Computed values

Q: What does rev-vdW-DF2 give for an ordered monolayer of the silanetriol C11H27NO3Si (O-H* + R-Si(OH)3 → O-Si(OH)2R* + H2O, R = 11-aminoundecyl) on OH-covered (0001) face of α-Al<sub>2</sub>O<sub>3</sub> bearing 15.3 bridging OH groups per square nanometre (5.11 molecules per nm², 1 per cell) (remark: the silanes aren't cross-linked)?
A: The number of gauche bonds in the tails is 0 per cell, the mean number of bonds to the surface is 1 per molecule and the bond length from the molecule's Si to the surface's O is 1.66 Å.